## reaction 2/3 Al(CH3)3(g) + MoO2Br2(g) → Mo(s) + 2/3 AlBr3(g) + 2 CO(g) + 3 H2(g)
r2SCAN+rVV10//rev-vdW-DF2 results
remark: this method missed its lab check, putting depositions too far uphill
electronic reaction energy: 3.07 eV
reaction free energy with each gas at 1 bar (200 °C): 0.21 eV
reaction free energy with each gas at 1 bar (300 °C): -0.26 eV
reaction free energy with each gas at 1 bar (400 °C): -0.74 eV